Computed values

Within r2SCAN+rVV10, BaSr₃Sb₂O (I4mm, No. 107) is found to have an elastic tensor component C11 of 88.1 GPa, an elastic tensor component C12 of 25.1 GPa, an elastic tensor component C13 of 23.1 GPa, an elastic tensor component C33 of 64.2 GPa, an elastic tensor component C44 of 23.2 GPa and an elastic tensor component C66 of 38.7 GPa.

YScP₂ (P4/mmm, No. 123) was studied in DFT-r2SCAN, where its absorptive part of the interband relative permittivity at 3 eV equals 11 and its absorptive part of the interband relative permittivity at 5 eV equals 7.3.